Calculated properties

Calculations on the carbon-indium pair (Cᵢ–In_Si) in elemental silicon (total magnetization (μB): 1 for q = 0, 0 for q = -1) with HSE06 hybrid DFT yield a (0/−1) acceptor level above the valence band of 0.66 eV and a (0/−1) acceptor level below the conduction band of 0.48 eV.
Calculations on an O atom (bonded to 3 In and 1 Zn; 2.69 Å from the defect) at interstitial H (charge -1; as H on metal; nearest metals Zn at 1.6 Å, In at 1.9 Å, Ga at 2.8 Å, In at 2.9 Å and Ga at 3.0 Å) in amorphous In-Ga-Zn oxide (In:Ga:Zn = 4:1:1) with r2SCAN meta-GGA (remark: such values missed their lab check; a learned potential made the glass; usually not the lowest form at this charge; includes a lasting rearrangement of the glass) yield a C_Q(¹⁷O) of 3.70 MHz and an electric field gradient asymmetry parameter of 0.79.
With RPBE//rev-vdW-DF2, we obtain for Co(tmeda)Cl2 adsorbed on Si-terminated CoSi2(111) precovered with 5.4 CH3 per nm² (1.49 nm² cell, tmeda: tetramethylethylenediamine) (remark: the same calculation in rev-vdW-DF2 missed its lab check on clean surfaces; the surface itself rearranges) a binding energy to the surface (negative if bound) of 0.09 eV.
Calculations on an O atom (neighbours Ga at 1.83 Å (which has 4 O), In at 2.07 Å (5 O), In at 2.17 Å (6 O)) in amorphous mixed oxide of indium, gallium and zinc in the atomic proportions 3:2:1 (pristine structure from quench run 1, 1 eV line broadening, absolute energy scale set by the measured peak of ZnO) with r²SCAN with a full core hole (remark: not checked against measurements; a learned potential made the glass) yield a σ_peak (O K-edge absorption, 1st of 4 peaks) of 1.06 Mb, an O K-edge XAS intensity at the top of peak 2 of 4 (as a cross section) of 0.72 Mb, an absolute height of the 3rd of 4 oxygen K-edge absorption peaks of 0.49 Mb and an O K-edge XAS peak cross-section (peak 4 of 4) of 0.39 Mb.
With HSE06 ΔSCF on r²SCAN+rVV10 geometries, we obtain for a Ru atom (bonded to 10 C) of intact adsorbed RuCp2 on clean monoclinic HfO₂(001) surface (areal coverage of 0.95 per square nanometer) (remark: not checked against measurements; the surface is metastable, as it has a lower form; a bond of the surface opens; less sure for a transition metal in a compound) a core-level Ru 3d5/2 binding-energy shift (relative to Ru bonded to 10 C in gaseous RuCp2) of 0.58 eV.
With HSE06 hybrid DFT, we obtain for the vacancy-calcium pair (V_O–Ca_Ga) in beta-gallium sesquioxide (with the Ga site 4-coordinated by O (⟨d⟩ = 1.84 Å) and the O site 3-coordinated by Ga (⟨d⟩ = 1.91 Å), net spin moment 2 μ_B at q = +3, 1 μ_B at q = +2) (remark: such values missed their lab check) an effective phonon energy at charge +3, +3/+2 configuration coordinate of 32 meV, an E_rel (q = +2, from the q = +3 geometry) of 1.29 eV, a Huang–Rhys factor S for relaxation in charge state +2 from the geometry of charge state +3 of 31 and an effective phonon energy at charge +2, +3/+2 configuration coordinate of 37 meV.
Calculations on a single O adatom on the Rh(100) surface with DFT (PBEsol) (remark: not checked against measurements) yield an adsorption energy relative to the free atom (negative = bound) of -5.639 eV.
Calculations on an ordered monolayer of the amine C8H19N (R-NH2 → RNH2*, R = octyl) on clean rutile SnO₂(110) (surface density 4.66 molecules per nm², 2 in each cell) with rev-vdW-DF2 (remark: this kind of calculation missed its lab check; sensitive to the slab's thickness; such tilts were far too large; not every molecule is bonded to the surface) yield a mean chain tilt from the substrate normal of 31.5 deg.
With binary-encounter-Bethe (BEB) theory on G0W0 levels//ωB97X-D3(BJ), we obtain for gaseous SiF3(OPh) (name: trifluoro(phenoxy)silane) (remark: not checked against measurements) a total EI cross section (10 eV) of 0.154 Å², a total EI cross section (12 eV) of 0.754 Å², a total EI cross section (15 eV) of 2.04 Å², a total EI cross section (20 eV) of 5.41 Å², a total EI cross section (30 eV) of 11.6 Å² and a total EI cross section (50 eV) of 17.6 Å².
With RPBE on rescaled r²SCAN geometries, we obtain for interstitial boron diffusion in pentatitanium trisilicide (No. 193) (remark: not checked against measurements) an E_m (3D diffusion, without ZPE) of 3.07 eV and an energy barrier to diffusion in 3D with zero-point vibrational energy from r2SCAN of 3.04 eV.
With r2SCAN meta-GGA, we obtain for the vacancy-boron pair (V_N–B_Si) in beta-trisilicon tetranitride (No. 176) (N sublattice position coordinated by 3 Si atoms, mean separation 1.73 Å, total spin magnetization 0 μB (charge state 0), 1 μB (charge state -1)) (remark: one charge is never the lowest (negative U); such values missed their lab check) a full width at half maximum of the emission band at 0 K for hole capture at charge -1 of 0.54 eV.
Calculations on gaseous ZnMe(OH) (name: hydroxo(methyl)zinc) with G0W0@ωB97X-D3(BJ)//ωB97X-D3(BJ) (remark: not checked against measurements) yield a binding energy of occupied level 2 counted down from the HOMO, degenerate levels counted once of 10.8 eV, a binding energy of occupied level 3 counted down from the HOMO, degenerate levels counted once of 11.8 eV, a binding energy of occupied level 4 counted down from the HOMO, degenerate levels counted once of 14.0 eV, a binding energy of occupied level 5 counted down from the HOMO, degenerate levels counted once of 14.0 eV, a binding energy of occupied level 6 counted down from the HOMO, degenerate levels counted once of 14.9 eV and a binding energy of occupied level 7 counted down from the HOMO, degenerate levels counted once of 17.2 eV.